First-principles data

Formula, Space group, Case, Method, Theoretical smallest direct gap [eV]
In6P5As(0 1 0) surface, "Cm, monoclinic", film 12.5 angstroms in thickness, PBE, 1.020